First-principles data

crystal	case	functional	remark	base-10 logarithm of the forward rate per unoccupied site in s⁻¹, from the gas at 1 Torr, 25 °C	base-10 logarithm of the forward rate per unoccupied site in s⁻¹, from the gas at 1 Torr, 250 °C	base-10 logarithm of the forward rate per unoccupied site in s⁻¹, from the gas at 1 Torr, 600 °C
Si(100)-(2×1):H with one H on each dimer atom	etch step (*Ge)2(*SiH)SiF + HF(g) → (*Ge)2SiF2 + *SiH2 (HF breaking the Si-Si dimer bond; Ge in place of two of the site's Si neighbours), 1.18 nm² cell	transition-state theory on RPBE//r²SCAN+rVV10	r2SCAN+rVV10 missed its lab check on barriers	-20.3	-10.2	-4.7